{"compound": "Ir-Cu-Al compound IrCuAl₂", "space_group": "Cmme, No. 67", "system": "neutral V_{Ir} defect, 32-atom cell, from the pure elements", "method": "GGA-PBEsol", "defect formation energy [eV]": 3.41}
{"compound": "Hf₃TiSe₄Te₄", "space_group": "P3m1, No. 156", "system": "neutral Hf_{Te} defect (site 4 of 4), 36-atom cell, from the pure elements", "method": "optB88-vdW", "remark": "doubtful: it includes the strain energy of another functional's geometry", "defect formation energy [eV]": 3.46}